Relaxed structures from a DFT study of a free-standing 0.96 nm diameter [110] nanowire of Al3Zr (I4/mmm); D023 structure, 24 atoms per repeat

They can include metastable forms, forms that only their symmetry keeps from distorting, and reference structures, such as a clean host or a free molecule. Many lattices were held, and may come from another functional.

A wire (18 Al and 6 Zr atoms), relaxed in PBEsol:
24
Lattice="5.654 0 0 0 19.6 0 0 -9.8 16.9741" pbc="T F F"
Al 2.827 4.9 5.698
Al 0 1.907 5.817
Zr 2.827 2.174 5.801
Zr 0 4.9 5.834
Zr 2.827 7.626 5.801
Al 0 7.893 5.817
Al 1.407 0.711 7.8
Al 4.247 0.711 7.8
Al 1.383 3.471 7.793
Al 4.271 3.471 7.793
Al 1.383 6.329 7.793
Al 4.271 6.329 7.793
Al 1.407 9.089 7.8
Al 4.247 9.089 7.8
Zr 2.827 2.152 9.762
Zr 0 4.9 9.793
Zr 2.827 7.648 9.762
Al 0 1.822 9.932
Al 2.827 4.9 9.893
Al 0 7.978 9.932
Al 1.422 3.405 11.87
Al 4.232 3.405 11.87
Al 1.422 6.395 11.87
Al 4.232 6.395 11.87

A wire (18 Al and 6 Zr atoms, spin-polarized), relaxed in r2SCAN:
24
Lattice="5.654 0 0 0 19.6 0 0 -9.8 16.9741" pbc="T F F"
Al 2.827 4.9 5.743
Al 0 1.846 5.816
Zr 2.827 2.163 5.784
Zr 0 4.903 5.795
Zr 2.827 7.635 5.778
Al 0 7.951 5.823
Al 1.406 0.696 7.809
Al 4.248 0.696 7.809
Al 1.375 3.454 7.777
Al 4.28 3.454 7.777
Al 1.375 6.345 7.783
Al 4.279 6.345 7.783
Al 1.398 9.103 7.804
Al 4.256 9.103 7.804
Zr 2.827 2.139 9.767
Zr 0 4.899 9.785
Zr 2.827 7.66 9.771
Al 0 1.83 9.924
Al 2.827 4.9 9.905
Al 0 7.97 9.932
Al 1.426 3.411 11.876
Al 4.228 3.411 11.876
Al 1.421 6.393 11.885
Al 4.233 6.393 11.885
